Task: estimate the GFN1-xTB (tight binding) result for Al7GaP2As6 (Pmm2).
Answer: elastic Debye temperature 345.7 K